Q: What does r2SCAN+rVV10 give for the reaction SiCl2(g) + H* → SiHCl2* (insertion in a surface bond) at a surface C atom on H-terminated 4H-SiC(000-1) (0.98 nm² simulation cell)?
A: The interatomic distance of the newly created Si-C bond in the reaction product is 1.84 Å and the interatomic distance of the newly created Si-H bond in the reaction product is 1.47 Å.

Task: estimate the r2SCAN+rVV10 result for the reaction NH2* + BuCCH → C6H9* + NH3 (BuCCH = 1-hexyne) on a-Si$_3$N$_4$ slab terminated by NH$_2$ (4.3 nm⁻²) and NH (4.3 nm⁻²) (1.16 nm² periodic slab model) (remark: its edge-sharing tetrahedra may be unusually reactive; one patch of a glass that a learned potential made; the slab has a lower form).
Answer: interatomic distance across the newly formed Si–C bond in the relaxed product 1.82 Å

Task: estimate the r2SCAN+rVV10 result for the etch step (*O)3SiF + CF2(g) → (*O)2SiF-CF2-*O (CF2 inserting into the Si-O back bond) on α-cristobalite SiO2(101) with 4.9 single silanols per nm² (1.63 nm² cell).
Answer: interatomic distance between the newly bonded Si and C atoms in the product 1.89 Å and interatomic distance between the newly bonded O and C atoms in the product 1.35 Å